Computed values

PBEsol predicts that intermetallic TaNb2W4Cr (space group No. 166) has a minimum optical phonon frequency ω_min at the Γ point (imaginary modes negative) of 118.0 cm⁻¹. MACE-MPA-0 (machine-learned potential) gives MgNiGaO4 (magnesium nickel gallium oxide) (space group No. 74) a minimum optical phonon frequency ω_min at the Γ point (imaginary modes negative) of -48.56 cm⁻¹. MACE-MPA-0 (machine-learned potential) gives In2Al5P5Sb2 (space group R3m) a minimum optical phonon frequency ω_min at the Γ point (imaginary modes negative) of 34.30 cm⁻¹. PET-OMAD-S (machine-learned potential) predicts that ordered CdPb4Se1.5S0.5Te3 (space group No. 6) has a minimum optical phonon frequency ω_min at the Γ point (imaginary modes negative) of 12.44 cm⁻¹. r2SCAN predicts that Cs2CuAuCl6 (space group I4/mmm) has a minimum optical phonon frequency ω_min at the Γ point (imaginary modes negative) of 34.87 cm⁻¹. SevenNet-0 (machine-learned potential) predicts that intermetallic Ti2CuAl2 (space group No. 160) has a minimum optical phonon frequency ω_min at the Γ point (imaginary modes negative) of 52.57 cm⁻¹. SevenNet-0 (machine-learned potential) gives intermetallic FeIrPtGa (space group No. 216) a minimum optical phonon frequency ω_min at the Γ point (imaginary modes negative) of 22.23 cm⁻¹. PET-OMat-S (machine-learned potential) gives TlCuBrI (space group No. 156) a minimum optical phonon frequency ω_min at the Γ point (imaginary modes negative) of 18.99 cm⁻¹. PBEsol gives Ti2FeIr (space group P4/mmm) a minimum optical phonon frequency ω_min at the Γ point (imaginary modes negative) of 140.1 cm⁻¹. MACE-MPA-0 (machine-learned potential) predicts that Mo2GaC (molybdenum gallium carbide) (space group No. 187) has a minimum optical phonon frequency ω_min at the Γ point (imaginary modes negative) of 96.72 cm⁻¹. PBEsol predicts that intermetallic ScPt2Ga (space group No. 123) has a minimum optical phonon frequency ω_min at the Γ point (imaginary modes negative) of 89.16 cm⁻¹. PBEsol predicts that Rh2ZnPtBi8 (space group I4/mmm) has a minimum optical phonon frequency ω_min at the Γ point (imaginary modes negative) of 46.49 cm⁻¹. PET-OMat-S+D3(BJ) (machine-learned potential) gives Ag2HfSeO6 (space group Fm-3m) a minimum optical phonon frequency ω_min at the Γ point (imaginary modes negative) of -170.6 cm⁻¹. vdW-DF predicts that CrAs2 (space group P-6m2) has a minimum optical phonon frequency ω_min at the Γ point (imaginary modes negative) of 146.7 cm⁻¹. PBEsol gives intermetallic Nb6AgPd3 (space group No. 38) a minimum optical phonon frequency ω_min at the Γ point (imaginary modes negative) of 50.76 cm⁻¹. LDA predicts that carbon dioxide (CO2) (space group No. 136) (at 0.5 GPa) has a minimum optical phonon frequency ω_min at the Γ point (imaginary modes negative) of 132.1 cm⁻¹. LDA predicts that Li5HF4 (space group No. 166) has a minimum optical phonon frequency ω_min at the Γ point (imaginary modes negative) of 123.4 cm⁻¹. HSE06 predicts that intermetallic Mg6NiGa2 (space group No. 189) has a minimum optical phonon frequency ω_min at the Γ point (imaginary modes negative) of 65.71 cm⁻¹. PBEsol predicts that intermetallic RuCo4Cu4 (space group No. 139) has a minimum optical phonon frequency ω_min at the Γ point (imaginary modes negative) of 146.3 cm⁻¹. MACE-MPA-0 (machine-learned potential) gives Co2In2SnSb (cobalt indium tin antimonide) (space group No. 160) a minimum optical phonon frequency ω_min at the Γ point (imaginary modes negative) of 75.06 cm⁻¹. PET-OMAD-S (machine-learned potential) predicts that LaVSe4 (lanthanum vanadium selenide) (space group No. 88) has a minimum optical phonon frequency ω_min at the Γ point (imaginary modes negative) of 35.38 cm⁻¹. PET-OMAD-S (machine-learned potential) predicts that LiAgAuTaTe4 (space group No. 16) has a minimum optical phonon frequency ω_min at the Γ point (imaginary modes negative) of 31.46 cm⁻¹. PBEsol gives intermetallic Ti6CoPd (space group No. 200) a minimum optical phonon frequency ω_min at the Γ point (imaginary modes negative) of 114.3 cm⁻¹. MEAM (force field) predicts that intermetallic Mn3CoNi12 (space group No. 123) has a minimum optical phonon frequency ω_min at the Γ point (imaginary modes negative) of 76.87 cm⁻¹. PET-OMat-S (machine-learned potential) gives intermetallic Pd4Ag3Sn2 (space group No. 12) a minimum optical phonon frequency ω_min at the Γ point (imaginary modes negative) of 51.52 cm⁻¹. MACE-MPA-0 (machine-learned potential) predicts that Ta6AlGaP (tantalum aluminum gallium phosphide) (space group No. 174) has a minimum optical phonon frequency ω_min at the Γ point (imaginary modes negative) of 50.52 cm⁻¹. EAM (force field) predicts that intermetallic Ti2CoAl2 (space group No. 160) has a minimum optical phonon frequency ω_min at the Γ point (imaginary modes negative) of 67.23 cm⁻¹. PET-OMat-S (machine-learned potential) gives YRhH6 (yttrium rhodium hydride) (space group No. 166) a minimum optical phonon frequency ω_min at the Γ point (imaginary modes negative) of -61.63 cm⁻¹. SevenNet-0+D3(BJ) (machine-learned potential) predicts that NaZnCoH6 (space group P312) has a minimum optical phonon frequency ω_min at the Γ point (imaginary modes negative) of 41.56 cm⁻¹. PBEsol predicts that a sheet of titanium disulphide (TiS2) (+3% biaxial strain in its plane) has a minimum optical phonon frequency ω_min at the Γ point (imaginary modes negative) of 120.0 cm⁻¹. MACE-MPA-0 (machine-learned potential) gives Sr2BiTaO6 (strontium bismuth tantalum oxide) (space group No. 225) a minimum optical phonon frequency ω_min at the Γ point (imaginary modes negative) of -205.0 cm⁻¹. PBEsol predicts that Sr4SO3 (space group No. 215) has a minimum optical phonon frequency ω_min at the Γ point (imaginary modes negative) of 81.76 cm⁻¹.